DFT results

## clean monoclinic HfO2(001) surface, surface Hf atom (bonded to 5 O, and to F of the adsorbate; 0.9 Å below the adsorbate-free surface's top heavy atom; Hf-O 2.01 to 2.19 Å, Hf-adsorbate F 2.12 Å) beside reacted hexafluorobutadiene (split into C4F4 (on Hf and O) and 2 × F (on Hf)), θ = 0.95 nm⁻²
r2SCAN ΔSCF on r2SCAN+rVV10 geometries results
remark: its lab check passed, but had no case like this; the surface is metastable, as it has a lower form; other products may be lower; less sure for a transition metal in a compound
Hf 4f7/2 core-level shift with respect to the substrate line: -0.32 eV
initial-state part of BE(Hf 4f7/2) − BE(substrate Hf 4f7/2): -0.53 eV
final-state term of ΔEB(Hf 4f7/2) relative to the substrate peak: 0.21 eV

## F/Si(100)-(2×1) (1 ML, one F per dimer atom), Hf atom (in C9H17HfN2; bonded to 2 N and 5 C, and to F of the surface) of reacted HfCp(NMe2)3 (split into C9H17FHfN2 (with F from the slab, with no bond to the surface) and C2H6N (on Si)), θ = 0.85 nm⁻²
r2SCAN ΔSCF on r2SCAN+rVV10 geometries results
remark: not checked against measurements; other products may be lower; less sure for a transition metal in a compound
Hf 4f7/2 binding energy shift with respect to Hf coordinated by 3 N and 5 C in gas-phase CpHf(NMe2)3: 1.05 eV
initial-state part of the Hf 4f7/2 shift (relative to Hf bonded to 3 N and 5 C in gaseous HfCp(NMe2)3): 1.84 eV
final-state (screening) part of the Hf 4f7/2 shift (relative to Hf bonded to 3 N and 5 C in gaseous HfCp(NMe2)3): -0.79 eV

## hydroxylated monoclinic ZrO2(001), with 7.5 bridging OH per nm², Hf atom (in Cl2HHfO; bonded to O and 2 Cl, and to 3 O of the surface) of the adsorbed product of the step O-HfCl3* + H2O → O-HfCl2(OH)* + HCl (earlier: HfCl4 binds at O-H and loses Cl as HCl), coverage 0.93 per nm²
r2SCAN ΔSCF on r2SCAN+rVV10 geometries results
remark: not checked against measurements; the product may have lower forms; less sure for a transition metal in a compound
hafnium 4f7/2 core-electron binding energy shift (ΔCEBE) from Hf bonded to 4 Cl in gaseous HfCl4: -2.51 eV
Hf 4f7/2 XPS shift due to initial-state effects, relative to Hf with 4 bonded Cl neighbors in HfCl4 vapor: -1.44 eV
Hf 4f7/2 BE shift due to final-state effects, referenced to Hf with 4 bonded Cl neighbors in HfCl4 vapor: -1.07 eV

## amorphous Ta2O5 with a surface OH density of 4.7 nm⁻², Hf atom (in C6H17HfN2O; bonded to 2 N and O, and to 2 O of the surface) of the adsorbed product of the step O-Hf(NEtMe)3* + H2O → O-Hf(NEtMe)2(OH)* + HNEtMe (earlier: Hf(NEtMe)4 binds at O-H and loses NEtMe as HNEtMe), θ = 0.79 nm⁻²
r2SCAN ΔSCF on r2SCAN+rVV10 geometries results
remark: not checked against measurements; one small patch, and a learned potential made the glass; the surface is metastable, as it has a lower form; the product may have lower forms; less sure for a transition metal in a compound
hafnium 4f7/2 photoemission binding-energy shift ΔEb, referenced to Hf bound to 4 N in tetrakis(ethylmethylamino)hafnium gas: 0.31 eV
initial-state contribution to the Hf 4f7/2 core-level shift relative to Hf bonded to 4 N in gaseous Hf(NEtMe)4: 0.92 eV
hafnium 4f7/2 core-level shift, final-state component, relative to Hf bonded to 4 N in gaseous TEMAH: -0.61 eV

## bare C54-phase TiSi2(001), Hf atom (bonded to H, 3 N and C, and to 2 Si of the surface) of intact adsorbed HfCp(NMe2)3, θ = 0.64 nm⁻²
r2SCAN ΔSCF on r2SCAN+rVV10 geometries results
remark: not checked against measurements; the thin slab distorts; the surface is metastable, as it has a lower form; partly dissociated, with a bond stretched by over 18%; at best metastable, as a reacted form is lower; less sure for a transition metal in a compound
core-level Hf 4f7/2 binding-energy shift (relative to Hf bonded to 3 N and 5 C in gaseous HfCp(NMe2)3, after adding the adsorbate-free surface's work function): -1.42 eV
initial-state part of the Hf 4f7/2 shift (relative to Hf bonded to 3 N and 5 C in gaseous HfCp(NMe2)3, after adding the adsorbate-free surface's work function): 1.13 eV
final-state (screening) part of the Hf 4f7/2 shift (relative to Hf bonded to 3 N and 5 C in gaseous HfCp(NMe2)3, after adding the adsorbate-free surface's work function): -2.55 eV